{"compound": "tungsten disilicide", "space_group": "I4/mmm", "system": "interstitial H diffusion", "method": "r²SCAN+rVV10 on rescaled r²SCAN geometries", "remark": "not checked against measurements", "migration barrier for 3D diffusion without ZPE correction [eV]": 0.73, "3D diffusion barrier with r2SCAN zero-point correction [eV]": 0.70}
{"compound": "palladium", "space_group": "Fm-3m", "system": "interstitial I diffusion", "method": "RPBE on rescaled r²SCAN geometries", "remark": "not checked against measurements; run without spin, though r2SCAN would give the crystal moments; the small cell strains the interstitial, raising its energy; the small cell strains the saddle, raising its energy", "migration barrier for 3D diffusion without ZPE correction [eV]": 0.51, "3D diffusion barrier with r2SCAN zero-point correction [eV]": 0.50}